First-principles data

Ti4CO (I41md)
functional: HSE06
theoretical VBM–CBM gap: 0.00 eV

trigonal W3VCN3 (P3m1, No. 156), (11-20) surface plane, 7.1 Å thick film
functional: HSE06
theoretical VBM–CBM gap: 0.00 eV

tetragonal intermetallic Co2Pt (I4/mmm, No. 139)
functional: PBEsol+SOC
theoretical VBM–CBM gap: 0.00 eV

Cs2GeF2Br2Cl2 (Fmmm)
functional: rMS-RPBEl
theoretical VBM–CBM gap: 3.21 eV

monoclinic Pt2NbSe3Te3 (Cm, No. 8)
functional: rev-vdW-DF2
theoretical VBM–CBM gap: 0.00 eV

trigonal hafnium titanium arsenide (Hf3TiAs4) (P3m1, No. 156), (11-20) surface plane, 3.7 Å thick film
functional: r2SCAN
remark: doubtful
theoretical VBM–CBM gap: 0.00 eV

cubic lanthanum monoxide (I-43m, No. 217)
functional: r2SCAN+D3(BJ)-ATM
theoretical VBM–CBM gap: 0.00 eV
measured: LaO (NaCl type, Fm-3m): band gap 0 eV (metallic, no gap)

hexagonal intermetallic Y3PtIn5 (P-62m, No. 189), (10-10) surface plane, 6.4 Å thick film
functional: r2SCAN+SOC
theoretical VBM–CBM gap: 0.00 eV

monoclinic cerium yttrium sulfide (CeY3S6) (P2_1/m, No. 11), (010) surface plane, 3.9 Å thick film
functional: HSE06
theoretical VBM–CBM gap: 2.98 eV

monoclinic silicon (C2/m, No. 12), (110) surface plane, 10.8 Å layer with hydrogen surface passivation
functional: rVV10
theoretical VBM–CBM gap: 1.91 eV
measured: bulk Si (diamond-type): band gap 1.1 eV (indirect)

intermetallic TiTaMnIr, (110) thin film, approx. thickness 9 Å, Pt instead of the outermost Ir
functional: PBEsol
theoretical VBM–CBM gap: 0.00 eV

BaMg2Ag4Zn (R-3m), (11-20) surface, 6.9 Å film
functional: HSE06
theoretical VBM–CBM gap: 0.00 eV

monoclinic mercury zinc sulfide (Hg3ZnS4) (Cm, No. 8)
functional: r2SCAN
theoretical VBM–CBM gap: 0.29 eV

tetragonal intermetallic La2InGa (P4/mmm, No. 123), (110) surface plane, 10.7 Å thick film
functional: optB88-vdW
theoretical VBM–CBM gap: 0.00 eV

1T-NiLi2O2, (0001) surface plane, 4.9 Å thick film
functional: HSE12s
theoretical VBM–CBM gap: 3.46 eV

BaCuGe3 (I4mm), (100) surface, 6.8 Å film
functional: PBEsol+SOC
theoretical VBM–CBM gap: 0.00 eV

orthorhombic hafnium tantalum silicide (HfTa3Si2) (Fmm2, No. 42)
functional: HSE06
theoretical VBM–CBM gap: 0.00 eV

monoclinic In5P3Sb2 (C2, No. 5), (100) surface plane, 19.4 Å thick film
functional: HSE06
theoretical VBM–CBM gap: 1.30 eV

trigonal CdPb2SeTe2 (P3m1, No. 156), (11-20) surface plane, 10.9 Å thick film
functional: HISS
theoretical VBM–CBM gap: 1.68 eV

YScCSe (R3m)
functional: HSE06
theoretical VBM–CBM gap: 0.73 eV

monoclinic strontium silver zirconium sulfide (Sr2Ag2ZrS5) (C2/m, No. 12), (010) surface plane, 7.7 Å thick film
functional: HISS
theoretical VBM–CBM gap: 3.32 eV

MgAg2GeSe4 (I-4)
functional: HSE06
theoretical VBM–CBM gap: 1.47 eV

monoclinic SrGeN2 (P2_1/c, No. 14), (001) surface plane, 13.1 Å thick film
functional: HSE12s+SOC
theoretical VBM–CBM gap: 2.57 eV

monoclinic zirconium tin telluride (ZrSnTe4) (P2/m, No. 10)
functional: HSE06+D3(BJ)
theoretical VBM–CBM gap: 0.00 eV